First-principles data

With PBEsol, we obtain for orthorhombic CsIn$_{3}$Br$_{4}$ in Cmmm an elastic-constant Debye temperature T$_{D}$ of 116.6 K.

Calculations on orthorhombic MoNi$_{5}$ in Cmmm with r2SCAN yield an elastic-constant Debye temperature T$_{D}$ of 484.8 K.

Calculations on Li4CuBr5 in R3m with PBEsol yield an elastic-constant Debye temperature T$_{D}$ of 169.2 K.

With BEEF-vdW, we obtain for Ca2PtH4 in I4/mmm an elastic-constant Debye temperature T$_{D}$ of 336.8 K.